First-principles data

* SnGeSi<sub>4</sub>(010) surface (Imm2), H-terminated 6.0 Å slab: LDA electron affinity (EA) 3.43 eV
* Sc<sub>2</sub>InN<sub>3</sub> (P-3m1), magnesium substituting for indium, 1 out of 8: AM05 theoretical maximum bandgap in the neighbourhood of the Fermi energy 0.795 eV, theoretical ε(lowest unoccupied) − ε(highest occupied) 0.000 eV